Computed values

crystal; symmetry; method; remark; mixing energy relative to PbAs2O6 and PbSb2O6 in the P-31m structure [meV per atom]
Pb2Sb3AsO12; P312; HSE06; doubtful: it includes the strain energy of another functional's geometry; 16.75